Calculated properties

Calculations on Te_Si-O_i in Si (charge 0, Cs symmetry, local vibrational mode: the 2nd highest of 2, mostly of atoms other than the defect's O) with r2SCAN (remark: a nearby empty level may soften the modes too much) yield a harmonic vibrational frequency of 633 cm^-1, a harmonic vibrational frequency (64-site supercell, single k-point) of 643 cm^-1 and a harmonic vibrational frequency with ¹⁸O substituted for ¹⁶O at the defect O atom of 631 cm^-1.
With rev-vdW-DF2, we obtain for the band of the Si-O stretch of O bonded to Hf and Si (mixed with the Hf-O stretch of O bonded to Hf and Si; one mode per cell) at the reacting site after the step Hf-O-H* + HfCl4 → Hf-O-HfCl3* + HCl (earlier: HfCl4 binds at O-H and loses Cl as HCl, then H2O replaces the grafted group's Cl with OH, releasing HCl (three times)) on hydroxylated α-cristobalite SiO2(101) (single silanols, 4.9 OH/nm²) (1.6 nm² cell) (remark: such values missed their lab check in r2SCAN+rVV10; the product may have lower forms) a harmonic frequency of 997 cm^-1.